Computed values

We ran HSE06 hybrid DFT on a neutral hafnium monovacancy (VHf) (next to 6 N) in Hf2Nb4CN5 in No. 156 (48-site supercell) and found that its mean density of states in a window of roughly ±0.4 eV centred on E_F is 0.172 states/eV per atom.
We ran r2SCAN meta-GGA on ZrNb3C4 in No. 166 and found that its mean density of states in a window of roughly ±0.4 eV centred on E_F is 0.322 states/eV per atom.
We ran HSE06 hybrid DFT on LuCoH3 in No. 63 and found that its mean density of states in a window of roughly ±0.4 eV centred on E_F is 0.099 states/eV per atom.
When a neutral lanthanum monovacancy (VLa) (site 2 of 4) in La9AlSn2 in No. 123 (24-site supercell) is calculated with r2SCAN meta-GGA, the mean density of states in a window of roughly ±0.4 eV centred on E_F is 1.148 states/eV per atom.